PbBi₄Ta₂O₁₁Te (No. 13) by r2SCAN with the gap of HSE06, with independent particles => extinction coefficient κ of the film at a wavelength of 248 nm 1.55, index of refraction of the film at 248 nm 2.83
Hg₂BeTe₃ (No. 44) by r2SCAN with the gap of HSE06, with independent particles => extinction coefficient κ of the film at a wavelength of 248 nm 1.59, index of refraction of the film at 248 nm 2.42
Bi4O4SeCl2 (I4/mmm) by r2SCAN with the gap of HSE06, with independent particles => extinction coefficient κ of the film at a wavelength of 248 nm 1.76, index of refraction of the film at 248 nm 3.15
WPt (No. 51) by r2SCAN+rVV10, with independent particles => extinction coefficient κ of the film at a wavelength of 248 nm 3.39, index of refraction of the film at 248 nm 2.35
SrLa₂Se₂S₂ (No. 24) by r2SCAN with the gap of HSE06, with independent particles => extinction coefficient κ of the film at a wavelength of 248 nm 1.59, index of refraction of the film at 248 nm 2.79
Ba₃HfTa₂S₉ (No. 194) by r2SCAN with the gap of HSE06, with independent particles => extinction coefficient κ of the film at a wavelength of 248 nm 1.47, index of refraction of the film at 248 nm 2.38
Co₃Ru (No. 187) by r2SCAN, with independent particles => extinction coefficient κ of the film at a wavelength of 248 nm 2.68, index of refraction of the film at 248 nm 1.06
Cu₃InTe₂I₂ (No. 115) by r2SCAN with the gap of HSE06, with independent particles => extinction coefficient κ of the film at a wavelength of 248 nm 1.58, index of refraction of the film at 248 nm 2.79
Co₂AlGe (No. 225) by r2SCAN, with independent particles => extinction coefficient κ of the film at a wavelength of 248 nm 1.59, index of refraction of the film at 248 nm 3.01
Li₄PbTe₃ (No. 166) by r2SCAN+rVV10 with the gap of HSE06, with independent particles => extinction coefficient κ of the film at a wavelength of 248 nm 2.06, index of refraction of the film at 248 nm 1.43
BaIr2B2 (I4/mmm) by r2SCAN, with independent particles => extinction coefficient κ of the film at a wavelength of 248 nm 1.62, index of refraction of the film at 248 nm 2.35
LiAlSiTe₄ (No. 82) by r2SCAN with the gap of HSE06, with independent particles => extinction coefficient κ of the film at a wavelength of 248 nm 1.91, index of refraction of the film at 248 nm 2.92
Li₄Ag₂Te₃ (No. 164) by r2SCAN+D4 with the gap of HSE06, with independent particles => extinction coefficient κ of the film at a wavelength of 248 nm 1.51, index of refraction of the film at 248 nm 3.25
zinc-blende HgTe by r2SCAN, with independent particles => extinction coefficient κ of the film at a wavelength of 248 nm 1.73, index of refraction of the film at 248 nm 1.93
Ti3RuO8 (P2/m) by r2SCAN+U with the gap of HSE06, with independent particles => extinction coefficient κ of the film at a wavelength of 248 nm 1.07, index of refraction of the film at 248 nm 2.87
h-BaTiO₃ by r2SCAN with the gap of HSE06, with independent particles => extinction coefficient κ of the film at a wavelength of 248 nm 0.72, index of refraction of the film at 248 nm 2.78
tetragonal Sr₂MgMoO₆ by r2SCAN+U with the gap of HSE06, with independent particles => extinction coefficient κ of the film at a wavelength of 248 nm 1.55, index of refraction of the film at 248 nm 2.25
BiCuO2 (P21/m) by r2SCAN with the gap of HSE06, with independent particles => extinction coefficient κ of the film at a wavelength of 248 nm 1.14, index of refraction of the film at 248 nm 2.59
Mg3CdTe4 (Pmn21) by r2SCAN with the gap of HSE06, with independent particles => extinction coefficient κ of the film at a wavelength of 248 nm 1.58, index of refraction of the film at 248 nm 3.08
ZrTa3NbN6 (P6322) by r2SCAN, with independent particles => extinction coefficient κ of the film at a wavelength of 248 nm 1.56, index of refraction of the film at 248 nm 2.54
HfNb₂ON₄ (No. 36) by r2SCAN with the gap of HSE06, with independent particles => extinction coefficient κ of the film at a wavelength of 248 nm 1.83, index of refraction of the film at 248 nm 2.61
La₂NiOs₃ (No. 166) by r2SCAN, with independent particles => extinction coefficient κ of the film at a wavelength of 248 nm 2.94, index of refraction of the film at 248 nm 1.90
LaNiSi (I41md) by r2SCAN, with independent particles => extinction coefficient κ of the film at a wavelength of 248 nm 1.78, index of refraction of the film at 248 nm 2.04
Ni₂ThSe₄ (No. 88) by r2SCAN with the gap of HSE06, with independent particles => extinction coefficient κ of the film at a wavelength of 248 nm 1.67, index of refraction of the film at 248 nm 2.71
SrPbTiSnS₆ (No. 11) by r2SCAN with the gap of HSE06, with independent particles => extinction coefficient κ of the film at a wavelength of 248 nm 1.76, index of refraction of the film at 248 nm 3.10
Bi₂Pt₂O₇ (No. 227) by r2SCAN with the gap of HSE06, with independent particles => extinction coefficient κ of the film at a wavelength of 248 nm 1.37, index of refraction of the film at 248 nm 3.35
Co3RuN4 (P-43m) by r2SCAN, with independent particles => extinction coefficient κ of the film at a wavelength of 248 nm 1.71, index of refraction of the film at 248 nm 1.17
Bi₄WO₈Te (No. 30) by r2SCAN with the gap of HSE06, with independent particles => extinction coefficient κ of the film at a wavelength of 248 nm 1.81, index of refraction of the film at 248 nm 2.77
CaPt₃S₄ (No. 223) by r2SCAN+rVV10, with independent particles => extinction coefficient κ of the film at a wavelength of 248 nm 1.42, index of refraction of the film at 248 nm 2.33
Sc₂HfH₆ (No. 164) by r2SCAN+D4, with independent particles => extinction coefficient κ of the film at a wavelength of 248 nm 1.51, index of refraction of the film at 248 nm 1.68
MgNb₂N₃ (No. 194) by r2SCAN, with independent particles => extinction coefficient κ of the film at a wavelength of 248 nm 1.44, index of refraction of the film at 248 nm 2.89
Al₃Te₅ (No. 51) by r2SCAN with the gap of HSE06, with independent particles => extinction coefficient κ of the film at a wavelength of 248 nm 1.92, index of refraction of the film at 248 nm 2.81